r2SCAN run on aluminum arsenide (AlAs), fluorine replacing arsenic, defect charge +2, F relaxes away from the ideal site finished: distance of the fluorine atom from its nominal lattice position = 0.94 Å